Computed values

When SiHCl3 on Cp-covered CoSi(100) (mixed Co/Si termination, initially 1.9 Cp ligands per nm²) (1.56 nm² cell) is calculated with rev-vdW-DF2, the shortest adsorbate-to-substrate Cl–Co bond distance is 2.43 Å, the maximum Cl–Si bond distance in the adsorbate is 2.09 Å and the adsorbate Si–H bond length is 1.48 Å.
We ran rev-vdW-DF2 on the reaction HCOOH* → HCO* + OH* on Ir(211) precovered with 12.8 F per nm² (1.09 nm² cell) (remark: not checked against measurements; the layer rearranges into a higher form than its reference, and a lower one may exist) and found that its surface reaction energy ΔE, each adsorbate in its own cell is 0.99 eV.
We ran DFT (r2SCAN) on GaSb (F-43m) at a substitutional Ge doping level of 2.7×10²⁰ cm⁻³ (Sb-site dopant fraction x = 1.56%) (periodic array of neutral dopants, at the undoped r2SCAN+rVV10 lattice, no spin-orbit coupling) (remark: the same calculation in HSE06 missed its lab check) and found that its computed shift in band-gap energy when the undoped host is given as many holes, balanced by a uniform negative background charge is 0.000 eV, its optical bandgap increase of the undoped host with as many holes in a homogeneous neutralizing background is 0.308 eV, its optical effective mass for the same hole doping modelled by a uniform neutralising background instead of dopants is 0.305 m₀ and its bare plasma frequency ω_p of the pristine host at equal hole density in a uniform neutralising background is 1.12 eV.
We ran hybrid DFT (HSE06) on substitutional As on the Si site adjacent to substitutional S on the C site (As(Si)–S(C)) in 4H-carborundum (in its lowest form at each charge) (remark: the pair may not be bound; its two charges lie on unlike sites or axes; not checked against measurements) and found that its Fermi level above E_V at which the stable charge state changes between +3 and +2, for a hydrostatic volume change of -1.5% is 1.366 eV, its Fermi level above E_V at which the stable charge state changes between +3 and +2, for a hydrostatic volume change of +1.5% is 1.302 eV, its Fermi level above E_V at which the stable charge state changes between +3 and +2, with -2% biaxial strain in the (001) plane is 1.267 eV, its Fermi level above E_V at which the stable charge state changes between +3 and +2, with +2% biaxial strain in the (001) plane is 1.211 eV, its Fermi level above E_V at which the stable charge state changes between +3 and +2, for the lowest-energy defect orientation at -1% strain under uniaxial stress along [100] is 1.271 eV and its Fermi level above E_V at which the stable charge state changes between +3 and +2, for the lowest-energy defect orientation at +1% strain under uniaxial stress along [100] is 1.295 eV.
We ran PBEsol on r2SCAN geometries on vacancy-assisted Rh migration in hexagonal AlTa2C (P6_3/mmc) (on Al's site, paired with a vacancy of Al) (remark: not checked against measurements; activation energies built on it missed their lab check) and found that its in-plane migration barrier, (001) plane is 0.78 eV and its highest saddle-point energy for solute jumps, relative to the most stable solute–vacancy pair is 0.78 eV.
When a Pt adatom on Os(0001) is calculated with r2SCAN+rVV10, the nearest-neighbor Os distance at the saddle point of the minimum-barrier hop is 2.49 Å, the Δz from the clean surface's topmost atom, at the saddle point of the hop with the lowest activation energy is 2.04 Å, the net atomic charge from Bader analysis at the saddle of the easiest hop is -0.33 e and the Hirshfeld spin moment (absolute value) of the diffusing adatom at the top of the lowest hopping barrier is 0.00 μB.
We ran r2SCAN + transition-state theory with a kT/h prefactor on V_O near the a-HfO2/a-In3GaZn2O8 interface (2.0 Å into the amorphous In3GaZn2O8 from interface 2, total charge 0, reaction: the O vacancy + H2 → 2 H on its cations) (remark: one path at one site in one model; only one step of a longer route, starting from an intermediate; not checked against measurements) and found that its log10 of the ZPE-corrected forward rate constant in s⁻¹ at 125 °C is 6.3, its log10 of the ZPE-corrected forward rate constant in s⁻¹ at 400 °C is 9.2, its zero-point-corrected log10 of the reverse reaction rate in s⁻¹ at 125 °C is 4.0 and its zero-point-corrected log10 of the reverse reaction rate in s⁻¹ at 400 °C is 7.9.
We ran PBE0-D3(BJ)//ωB97X-D3(BJ) on the gas-phase dissociation CrO2(NMe2)2 → CrO2(NMe2) + NMe2 (remark: not checked against measurements; the double hybrid and the other functionals disagree) and found that its bond dissociation energy D_0 is 2.23 eV.
When the aqueous cleavage of the Si-N bond of Si(SiH3)2(NH2)-NHSiH3 (a cluster model of silicon-rich nitride) by water (helped by H3PO4) (3 further explicit waters, etchant at 1 mol/L, associative path) is calculated with PBE0-D3(BJ)/SMD//B3LYP-D4 (remark: this method missed its lab check; in ωB97M-V/SMD it lies below a neighboring minimum, so is no barrier from that side), the G_rel of the 4th TS (H transfer, 25 °C, zero at separated reactants) is -5.9 kJ mol⁻¹.
When substitutional Ga on the Al site adjacent to substitutional Hf on the Al site (Ga(Al)–Hf(Al)) in theta-aluminum(III) oxide (C2/m) (charge 0, spin 1/2, on the Al site with 4 O at a mean 1.77 Å and the Al site with 6 O at a mean 1.93 Å, about C1 symmetry, nucleus: Al with 6 O at 1.79 to 2.01 Å, 3.06 Å from the atom with the most spin) is calculated with r2SCAN on HSE06 geometries (remark: this charge is never the stable one; the isotropic part lacks core polarization), the a_iso(²⁷Al) is 65.0 MHz and the b(²⁷Al) = (A_∥ − A_iso)/2 is 2.35 MHz.
When O-site Cl in amorphous In-Zn mixed oxide ([In]:[Zn] = 5:1) (at an O site originally bonded to Zn at 1.90 Å, In at 2.09 Å, In at 2.22 Å) is calculated with hybrid DFT (HSE06) (remark: a learned potential made the glass; not checked against measurements; one site in one model), the Fermi level, counted upwards from the conduction band minimum, at which the ion takes two electrons and parts into a neutral O vacancy and a distant ion (charge +1) is 1.96 eV.
When Ni overlayer of adatoms on Al-terminated Ni2Al3(10-11) (1.21 nm² cell) is calculated with RPBE//rev-vdW-DF2 (remark: not checked against measurements; at best metastable in rev-vdW-DF2), the E_form per adsorbate (mean, 24.0 nm⁻², μ_Ni = bulk Ni) is -0.02 eV.
We ran DFT-PBEsol on Ru segregated to the coincidence interface between Mo(110) and Ti(0001) (one solute atom per 1.05 nm², matched at 15:14 surface cells, rotated by 0.4°, Ti strained by 1.4% and -0.6%) (remark: not checked against measurements; an idealized interface, with no sites tried inside the Ti; the partner has distorted; may depend strongly on the coverage) and found that its impurity segregation energy from substitutional solution in bulk molybdenum, energetically most favourable site (negative if bound) is -2.60 eV.
We ran PBEsol on rescaled r2SCAN geometries on N bound to a monovacancy in cubic Ta (elemental tantalum) (Im-3m) (N next to 6 Ta, including the vacancy's formation, N taken from N2 gas) (remark: not checked against measurements) and found that its heat of solution without zero-point correction is 0.06 eV and its energy of dissolution (r2SCAN ZPVE included) is 0.08 eV.
We ran DFT (r2SCAN) on an In atom (with a share of the trapped electrons; neighbours O at 2.20, 2.26, 2.28 and 2.36 Å; nearest metal In at 2.95 Å; 1.86 Å from the defect) at an O vacancy holding one H (charge -1; as H on metal; the missing O was bonded to 1 In, 1 Ga and 1 Zn; nearest metals In at 1.9 Å, Ga at 2.0 Å, Zn at 2.4 Å, In at 2.5 Å and Ga at 3.0 Å) in non-crystalline In–Ga–Zn oxide with [In]:[Ga]:[Zn] = 3:2:1 (remark: a learned potential made the glass; it may ionize in a larger cell; metals trap two of the electrons, and in HSE06 such forms are almost never as stable as charge +1; includes a lasting rearrangement of the glass) and found that its defect-induced increase in the s-electron population of the atom's sphere is 0.18.
We ran HSE06 on r2SCAN geometries on an extra yttrium atom in sp² amorphous BN (charge +1, Fermi level at mid-gap, mean over cells' lowest sites) (remark: not checked against measurements; the glass is a bond-switching model; the glass settled further in some cells) and found that its E_sol vs. isolated Y atom is -6.22 eV.
When GaMe3 adsorbed on Si(111), with one F on each top Si atom (coverage 0.87 per nm², intact) is calculated with HSE06-D3//r2SCAN+rVV10 (remark: not checked against measurements; an idealized termination), the E_ads (negative for stable adsorption) is -0.39 eV.
When an O atom (in a molecule with no bond to the surface; bonded to C; one of 6 alike) of intact adsorbed dicobalt hexacarbonyl tert-butylacetylene on β-Si3N4(0001) (6.0 NH2/nm², 6.0 NH/nm²) (coverage 0.67 per nm²) is calculated with r2SCAN on r2SCAN+rVV10 geometries, the ground-state Bader charge of O is -1.16 e and the range (max − min) of O 1s shifts over like atoms in the initial-state approximation is 0.21 eV.
When intact adsorbed Si2H6 on bare (-111) surface of monoclinic HfO2 (coverage 0.76 per nm²) is calculated with r2SCAN on r2SCAN+rVV10 geometries (remark: at best metastable, as a reacted form is lower), the vacuum-level shift upon adsorption (vs. the adsorbate-free surface) is 0.20 eV.
When Fe on Ga's site next to Li on Ga's site in wurtzite GaN (P63mc) (charge -2, Cs symmetry, local vibrational mode: the 2nd highest of 9, mostly of atoms other than the defect's Li) is calculated with RPBE at r2SCAN's lattice (remark: may lie within the host's longitudinal optical band), the harmonic frequency is 730 cm-1.
When an ordered monolayer of the carboxylic acid C7H5F9O2 (R-COOH → RCOO* + ½ H2, R = 1H,1H,2H,2H-perfluorohexyl) on clean tungsten (110) surface (2.83 molecules per nm², 1 per cell) is calculated with optB88-vdW on rev-vdW-DF2 geometries (remark: this kind of calculation missed its lab check; such changes were mostly too negative; noisy by about 0.05 eV; a carboxylate has bent over, and binds through its carbon too), the work function shift relative to the uncoated surface is 0.05 eV.
When the aqueous oxidation of the Si-Ge bond of Si(OH)2F-GeH3 (a cluster model of SiGe) by HO2⁻ (3 further explicit waters, etchant at 1 mol/L, multistep oxidation) is calculated with ωB97M-V/SMD//B3LYP-D4 (remark: this method missed its lab check), the free energy of the pre-reaction complex with respect to the isolated reactants at 25 °C is -19.9 kJ mol⁻¹, the Gibbs free energy of the intermediate (adduct) relative to the separated reactants at 25 °C is -27.7 kJ mol⁻¹, the relative free energy ΔG of transition state 2 (Ge–O formation with rupture of Si–Ge and O–O) at 25 °C with the separated reactants taken as zero is 4.6 kJ mol⁻¹ and the Gibbs free energy of the product complex relative to the separated reactants at 25 °C is -483.5 kJ mol⁻¹.
When one HF molecule on free-standing graphene with a four-atom hole (one C and its three neighbours) (in its physisorption well) is calculated with r2SCAN+rVV10, the vertical distance from the center of mass (COM) to the sheet's midplane is 2.50 Å, the in-plane c.m. offset from the middle of the defect is 0.46 Å, the angle between the line from the molecule's F to its H and the normal that points away from the sheet is 134 degrees, the net charge of the molecule from Bader analysis is -0.04 e, the distance between the closest pair of molecule H and sheet C atoms is 2.25 Å and the F-H bond length in the molecule is 0.938 Å.
When C-on-Si substitution near the interface of a nitrided SiO2 layer on 4H-SiC(11-20) (0.9 Å into the 4H-SiC from interface 1, at a site bonded to 1 C + 2 N + 1 O) is calculated with hybrid DFT (HSE06) (remark: one site in one model; one charge is only metastable; this method missed its lab check; includes rebonding), the E_opt(-1 → 0) above E_V of 4H-SiC is 2.22 eV, the ionic relaxation energy in charge state 0 after a vertical transition from charge state -1 is 1.19 eV and the 1D configuration coordinate offset ΔQ, charge states 0/-1 is 4.7 amu^½ Å.
We ran r2SCAN+rVV10 on a shorted PbTiO3 FeCAP (P4mm phase, (001) orientation) with SrO-terminated SrRuO3(001) on both sides (17 cation planes thick, ending in TiO2, cubic perovskite SrRuO3 strained to fit the film, abrupt single-domain model, with Nb in place of all the outermost cations at its top interface, polarized away from the top interface, at the interface that the polarization points toward) (remark: not checked against measurements) and found that its areal number density of film Ti to electrode O contacts is 6.6 per nm², its shortest contact distance between film Ti and electrode O atoms is 1.80 Å, its ⟨d⟩ of Ti(film)–O(electrode) contacts is 1.80 Å, its areal number density of film O to electrode Sr contacts is 26.6 per nm², its shortest contact distance between film O and electrode Sr atoms is 3.00 Å and its ⟨d⟩ of O(film)–Sr(electrode) contacts is 3.00 Å.
When Os on In's site in bixbyite In2O3 (Ia-3) (on the In site with 6 O neighbours at a mean 2.18 Å, net spin 2 μB at charge +3 and 3 μB at charge +2, in a metastable form at charge +3) is calculated with DD-r2SCAN (remark: such barriers missed their lab check, and real ones can be far lower), the Marcus electron-capture barrier, q = +3 is 1.23 eV.
We ran harmonic transition-state theory on optB88-vdW//rev-vdW-DF2 on the reaction Rh(acac)(cod)* → Rh(cyclo[CH2CH2CHCHCH2CHCHCH])(acac)* + H* on Rh(111) precovered with 23.5 B per nm² (1.57 nm² cell, acac: acetylacetonate, cod: 1,5-cyclooctadiene) (remark: the same calculation in rev-vdW-DF2 missed its lab check on clean surfaces' barriers; the layer has a lower arrangement that the search missed; the surface itself rearranges; the search may have missed a lower arrangement of the layer; may be too fast, as any rise to the separated fragments isn't counted) and found that its log₁₀ of the surface reaction probability per collision from the gas phase at 300 °C is 0.0.
When the intermediate in aqueous HF etching of the Si-N bond of Si(OH)3-NH2, a silicon nitride cluster model (no further explicit waters, etchant at 1 mol/L, associative path; at this point: adduct) is calculated with ωB97M-V/SMD//B3LYP-D4, the Si-N WBO (bond to leaving group) is 0.42, the q_IAO(central Si) is 1.92 e, the IAO-derived partial atomic charge on the N being displaced is -0.77 e and the bond order (Wiberg) of the new Si–F linkage is 0.51.
When F⁻ attack on a SiH2(GeH3)-OH cluster representing SiGe with Si–O bond rupture in aqueous medium (3 further explicit waters, etchant at 1 mol/L, associative path) is calculated with PBE0-D3(BJ)/SMD//B3LYP-D4 (remark: this method missed its lab check), the free energy of the pre-reaction complex with respect to the isolated reactants at 25 °C is 18.6 kJ mol⁻¹ and the Gibbs free energy of the intermediate (adduct) relative to the separated reactants at 25 °C is 36.2 kJ mol⁻¹.
When substitutional Hf on the Y site adjacent to an O self-interstitial (Hf(Y)–O(i)) in cubic yttrium sesquioxide (Ia-3) (charge -2, C1 symmetry, local vibrational mode: the 3rd highest of 3, mostly of atoms other than the defect's O) is calculated with DFT (r2SCAN) (remark: its lab check passed, but had no case like this; may lie within the host's longitudinal optical band), the harmonic frequency is 628 cm-1 and the ¹⁸O-labelled mode wavenumber in the harmonic approximation (label replacing the ¹⁶O of the defect) is 628 cm-1.
When an O atom (bonded to 2 In, 1 Ga and 1 Zn; 3.81 Å from the defect) at interstitial H (charge -1; as a hydroxyl; nearest metals In at 2.7 Å, Zn at 2.7 Å, Zn at 2.7 Å, Ga at 2.9 Å and Zn at 3.0 Å) in non-crystalline In–Ga–Zn oxide with [In]:[Ga]:[Zn] = 2:1:2 is calculated with DFT (r2SCAN) (remark: not checked against measurements; a learned potential made the glass; metals trap two of the electrons, and in HSE06 such forms are almost never as stable as charge +1; includes a lasting rearrangement of the glass; without the cell's charged background, about 0.2 eV higher per unit of positive charge; with the core hole its sign may differ), the initial-state oxygen 1s core-electron binding energy minus its mean value in the film without defects is -0.05 eV and the initial-state O 1s core-level binding energy shift relative to the same atom in the defect-free structure is -0.10 eV.
We ran ωB97X-D3(BJ) on the transition state of the gas-phase ligand exchange Ir(hfac)(CO)2 + AlCl3 → IrCl(CO)2 + Al(hfac)Cl2 (singlet path, step 2 of 2; hfac: hexafluoroacetylacetonate) and found that its Al-O bond distance (bond that forms during the reaction) is 1.88 Å and its MBO(Al–O) for the bond formed during the reaction is 1.15.